Computed values

RPBE predicts that an ordered alloy with Mg substituting for 1 of 8 Al atoms in AlN in P6_3mc, No. 186 (wurtzite phase, neutral Al7MgN8 cell with P3m1 symmetry, under uniaxial tensile stress in the [0001] direction) (remark: not checked against measurements; earlier instabilities weren't tested) has an ideal tensile strength (first peak of the true stress) of 31.6 GPa, an engineering tensile strain at the peak stress of 14.4 % and a change in the ideal tensile strength from the pure host's of -11.0 %. HSE06 on r2SCAN geometries gives Si in Fd-3m, No. 227 (stretched along [111] with all other stress components relaxed to a constant 8 GPa hydrostatic pressure, stress and strain in excess of their hydrostatic values) (remark: not checked against measurements) an ideal tensile strength (estimated at r2SCAN's peak strain) of 32.5 GPa.